Calculated properties

compound  symmetry  case  measured  theory  remark  result
gas-phase dissociative ionization e⁻ + HfCpMe2 → HfMe2⁺ + Cp + 2 e⁻  -  -  -  ωB97M-V//ωB97X-D3(BJ)  not checked against measurements  thermochemical threshold Eth(0 K) 10.88 eV
single Rh atom adsorbed on clean orthorhombic NiSi(010) (Pnma axes, b shortest)  -  including any reaction with the surface  -  r2SCAN+rVV10  this method missed its lab check; it reacts with the surface, and a lower structure may well be missing; the thin slab distorts; the surface is metastable, as it has a lower form  adatom adsorption energy vs. free atom, sign chosen so that positive means bound 6.84 eV
dissociative ionization of gaseous ScI2(OH) to ScI2⁺ + OH + 2e⁻ by electron impact  -  -  -  ωB97M-V//ωB97X-D3(BJ)  not checked against measurements  thermochemical threshold Eth(0 K) 12.52 eV
reaction Mo(N(CH3)2)4* → Mo(N(CH3)2)3* + N(CH3)2* on Si-terminated tetragonal MoSi2(112) precovered with 15.7 Si per nm²  -  1.65 nm² cell  -  harmonic transition-state theory on rev-vdW-DF2  this method missed its lab check on clean surfaces' barriers; the barrier may be too high, as the path starts above the reactants' lowest state; the search may have missed a lower arrangement of the layer; the layer is metastable  log10 of the reaction probability per gas-surface collision at 300 °C 0.0
wurtzite GaN  P63mc  Na on Ga's site, net spin 3 μB at charge +1 and 2 μB at charge 0  -  DD-r2SCAN  the spin is unsure; the carrier changes its orbital on the way; such barriers missed their lab check, and real ones can be far lower  ΔEb for hole capture, q = 0 (classical, from potential energy curves along the configuration coordinate) 0.05 eV; Marcus activation energy for hole capture by the defect in charge state 0 0.02 eV
Au  Fm-3m, No. 225  in shear on (110) along [001], other stresses relaxed  -  DFT (r2SCAN)  -  true stress in shear at 1.4% strain 0.33 GPa; true stress in shear at 3.5% strain 0.84 GPa; true stress in shear at 7% strain 1.52 GPa
AlI3(ads) on CoAl(110) with Al/Co termination  -  -  -  optB88-vdW//rev-vdW-DF2  the same calculation in rev-vdW-DF2 missed its lab check; an adsorbate has partly split  ΔE_ads (negative for stable adsorption) -3.36 eV; E_form (ref. Al(s), HI(g), H2(g)) -6.31 eV
the reaction Rh(Me-amd)(CO)* → Rh(CO)* + Me-amd* on Rh(111)  -  Me-amd: N,N'-dimethylacetamidinate  -  harmonic transition-state theory on rev-vdW-DF2  this method missed its lab check on barriers  lg(k_fwd/s⁻¹) at 200 °C 7.1; lg(k_fwd/s⁻¹) at 300 °C 8.2; lg(k_fwd/s⁻¹) at 400 °C 8.9; log10 of the reverse rate constant in s⁻¹ at 300 °C, per site at unit coverages 11.7
AlB2-type VB2  P6/mmm  -  -  LAK  not checked against measurements  ρ₀λ product along a (constant mean free path approximation) 7.86 ×10⁻¹⁶ Ω m²; ρλ along the c axis at constant λ 6.12 ×10⁻¹⁶ Ω m²; direction-averaged ρ₀λ product (constant mean free path approximation) 7.18 ×10⁻¹⁶ Ω m²
amorphous Al2O3 with 7.2 OH per 100 Å² of surface  -  reaction [C2H5O]* + MoF6 → F* + [C2H5O]MoF5 at a full inhibitor layer of ethanol (bound by EtOH + OH* → C2H5O* + H2O; 5.4 per nm²), less one molecule per cell,, 1.11 nm² cell, gas at 10 Pa  -  transition-state theory on r2SCAN+rVV10  not checked against measurements; from a constrained structure, not a true saddle; one patch of a glass that a learned potential made; the slab has a lower form; with estimated vibrations  Arrhenius Ea of the reaction from the adsorbed state at 400 °C 0.35 eV; log10 of the first-order pre-exponential factor for reaction of the adsorbed species in s⁻¹ at 400 °C 13.2; log10(k/s⁻¹) from the adsorbed state at 400 °C 10.6; log10 kr (reverse reaction, kr in s⁻¹) at 400 °C 4.2; log10 of the reaction probability at 400 °C -1.9
the second intermediate in the aqueous cleavage of the Si-Si bond of Si(SiH3)F2-SiH3 (a cluster model of silicon) by water (helped by ethylenediamine)  -  3 further explicit waters, etchant at 1 mol/L, associative path; at this point: adduct  -  B3LYP-D4/C-PCM  -  distance between the central Si and the leaving Si 2.357 angstrom; new Si–O bond length 1.633 angstrom; angle between the newly formed bond and the leaving-group bond 119 deg
gaseous GaI3⁺  -  doublet, cation of: gallium triiodide  -  ωB97X-D3(BJ)  -  stockholder (Hirshfeld) charge on Ga 0.42 e; lowest Hirshfeld partial charge on any I atom 0.12 e; highest net charge on an individual iodine atom from Hirshfeld population analysis 0.23 e; Hirshfeld ρs(Ga) 0.01; lowest Hirshfeld spin population among the iodine atoms -0.01; maximum Hirshfeld atomic spin population for I 0.50
low-density amorphous InGaZnO4 (mass density 5.53 g/cm³) containing an H_i defect  -  168-atom sample no. 8  -  r2SCAN + transition-state theory  a learned potential made the glass; not checked against measurements  proton-to-deuteron diffusion coefficient ratio at 100 °C 2.3; proton-to-deuteron diffusion coefficient ratio at 200 °C 2.3; proton-to-deuteron diffusion coefficient ratio at 300 °C 2.1; proton-to-deuteron diffusion coefficient ratio at 400 °C 1.9
beta-Ga2O3  C2/m  W on Ga's site, charge +2, spin 1/2, on the Ga site with 6 O at a mean 2.00 Å, about Cs symmetry, nucleus: Ga with 4 O at 1.82 to 1.91 Å, 3.51 Å from the atom with the most spin, mean of 2 alike  -  r2SCAN on HSE06 geometries  the isotropic part lacks core polarization; in a test radical the isotropic part was over 25% off the all-electron value  isotropic hf interaction constant a of ⁶⁹Ga 16.5 MHz; axial hyperfine coupling constant b of ⁶⁹Ga (with A∥ = a + 2b) 0.93 MHz
HfCl4 on F-functionalized α-cristobalite SiO2(101) (4.9 F per nm²)  -  coverage 0.61 per nm², intact  -  r2SCAN+rVV10  -  substrate deformation energy E_def,sub 0.04 eV; molecular deformation energy on adsorption 0.13 eV; interaction energy between the deformed adsorbate and the deformed surface -0.62 eV; nonlocal dispersion contribution to the adsorption energy -0.28 eV; change in zero-point energy upon adsorption 0.01 eV; highest harmonic wavenumber of the adsorbate 393 cm-1
polar orthorhombic (Pca21) Hf0.5Zr0.5O2 with Ge on 18.8% of the cation sites  -  stress-free, one quasi-random Hf13Zr13Ge6O64 cell  -  r2SCAN+rVV10  not checked against measurements; the polar phase is strongly distorted; the cell is held, and may deform if free  orientationally averaged ε∞ 4.75
aqueous conversion of [Ce(HO2)(H2O)6]²⁺ (dodecahedral, doublet, ligand bound by 1 O and 1 OH, protonated at coordinated O) to [Ce(HO2)(H2O)7]²⁺ (capped square antiprismatic, doublet, ligand bound by 1 O and 1 OH, protonated at coordinated O)  -  balanced by liquid water; ligand, in any protonation state: peroxide  -  ωB97M-V/SMD//B3LYP-D4 with 12 explicit outer waters and a learned potential's vibrations  not checked against measurements; unsure by about 10 kJ/mol  standard Gibbs energy change (ΔG°, 25 °C) 8.0 kJ/mol
Ru  P63/mmc, No. 194  randomly placed Si atoms on Ru sites, 3.1 per 100 lattice sites, atoms at rest, averaged over directions  -  LDA + Kubo-Greenwood on PBEsol geometries  not checked against measurements  electrical resistivity in the T → 0 limit 22.5 micro-ohm cm; residual resistivity per unit defect concentration 7.2 μΩ cm per % of sites
gas-phase reaction AgCl(C2Me2) → AgCl + butyne  -  C2Me2: 2-butyne, butyne: 2-butyne  -  r2SCAN-D4//PBE0-D3(BJ)  not checked against measurements  bond dissociation enthalpy, ΔH_298 133.1 kJ/mol
amorphous Ta2O5 with 4.7 OH per 100 Å² of surface  -  reaction O-H* + Ru(EtCp)(NC4H4) → O-Ru(NC4H4)* + EtCpH (Ru(EtCp)(NC4H4) = (ethylcyclopentadienyl)(pyrrolyl)ruthenium), 1.27 nm² cell  -  rev-vdW-DF2//r2SCAN+rVV10  not checked against measurements; one patch of a glass that a learned potential made; the slab has a lower form  E(adsorbed products) − E(separated reactants) -0.28 eV; overall energy change of reaction from isolated reactants to isolated products 1.19 eV; energy of desorption of the volatile product 1.47 eV
isolated system of one neutral copper atom and one neutral krypton atom  -  lowest electronic state found, head-on collision, by centre-of-mass energy  -  scalar-relativistic ωB97M-V  not checked against measurements  distance of closest approach at 1000 eV 0.588 angstrom; distance of closest approach at 3000 eV 0.4089 angstrom
amorphous In-Ga-Zn oxide (In:Ga:Zn = 4:1:1)  -  O atom (bonded to 3 In and 1 Ga; 2.53 Å from the defect) at interstitial H (charge -1; as a hydroxyl; nearest metals Ga at 2.5 Å, In at 2.6 Å, In at 2.7 Å, Ga at 2.8 Å and In at 3.1 Å)  -  LAK on r2SCAN geometries  such values missed their lab check; a learned potential made the glass; metals trap two of the electrons, and in HSE06 such forms are almost never as stable as charge +1; includes a lasting rearrangement of the glass  ¹⁷O QCC (C_Q) 3.13 MHz
substitutional Al on an Ga site with added F near the amorphous Al2O3/amorphous InGaZnO4 interface  -  2.2 Å into the amorphous InGaZnO4 from interface 1  -  hybrid DFT (HSE06)  one site in one model; not checked against measurements  dissociation energy for release of a free F atom, defect charge q = 0 in both initial and final states 1.88 eV
the aqueous cleavage of the Si-N bond of Si(NH2)3-NHSiH3 (a cluster model of silicon nitride) by water (helped by HF)  -  3 further explicit waters, etchant at 1 mol/L, associative path  -  ωB97M-V/SMD//B3LYP-D4  this method missed its lab check; ωB97M-V's Si-N barriers are far below those from measured etch rates  gas-phase electronic component of the free-energy barrier at 25 °C 16.1 kJ/mol; continuum solvation contribution to the Gibbs energy of activation at 25 °C -0.1 kJ/mol; zero-point energy contribution to the Gibbs free energy of activation at 25 °C 4.7 kJ/mol; thermal enthalpy contribution to ΔG‡ at 25 °C -5.4 kJ/mol; entropy term (-TΔS) of the free energy barrier at 25 °C 14.8 kJ/mol
gas-phase ion-pair formation e⁻ + Al(CH2SiMe3)Cl2 → Al(CH2SiMe3)Cl⁺ (rearranged) + Cl⁻ + e⁻  -  -  -  B2GP-PLYP-D3(BJ)//ωB97X-D3(BJ)  not checked against measurements  thermochemical threshold Eth(0 K) 7.82 eV
surface reaction N2H4(ads) → 2 NH2(ads) on Mo(110) with 1.7 preadsorbed Cp ligands per nm²  -  1.75 nm² cell  -  RPBE//rev-vdW-DF2  not checked against measurements  ΔE of reaction with adsorbates at infinite separation -2.66 eV
non-defective Si–O linkage near the a-SiO2/a-InGaZnO4 heterointerface (model 2)  -  2.1 Å into the amorphous SiO2 from interface 1, total charge 0, reaction: Si-O + NH3 → Si-NH2 + H-O  -  DFT (r2SCAN)  one path at one site in one model; may include a change elsewhere in the stack; not checked against measurements  Ea (forward) 1.91 eV; ETS − EFS 1.26 eV; reaction energy, ΔE 0.65 eV
c-Si  -  substitutional thallium impurity, charge -1  -  DFT (r2SCAN)  such values missed their lab check; one k-point can split like atoms by about 0.3 eV; the frozen core may make Si's shifts 10 to 20% too large  ΔEB(Si 2p) relative to the perfect crystal (initial state, mean of 4 atoms 2.5 Å from the defect centre) -0.68 eV; ΔEB(Si 2p) relative to the perfect crystal (initial state, mean of 12 atoms 3.9 Å from the defect centre) -0.33 eV
unsupported 3-cation-layer HfO2 (101) slab cleaved from the tetragonal P42/nmc phase  -  indexed on a 3.6 × 3.6 × 5.2 Å cell, with 4 H2O taken up on each face per 45 Å² cell  -  LDA on r2SCAN+rVV10 geometries  the same calculation in r2SCAN+rVV10 missed its lab check; it may have no barrier to the lower form; only metastable  surface energy per unit area (mean of both faces, relative to the crystal and free H2O at 0 K) -0.67 J m-2; average adsorption energy E_ads per H2O molecule, referenced to the clean slab (negative if favourable) -1.494 eV
conversion of adsorbed C5H4Et and one O adatom into the adsorbates cyclo[C(CHCH3)CHCHCHCH] and OH on Co(0001)  -  -  -  r2SCAN+rVV10//rev-vdW-DF2  not checked against measurements  ΔE of reaction with adsorbates at infinite separation 0.02 eV
W  Im-3m  (750) surface, unreconstructed, vicinal to (110)  W (Im-3m): work function 4.63 eV  RPBE on rescaled PBEsol geometries  not checked against measurements  work function 4.41 eV
gaseous SiH3(NCO)⁺  -  doublet, cation of: (isocyanato)silane  -  ωB97X-D3(BJ)  -  maximum H-Si-N angle 106 deg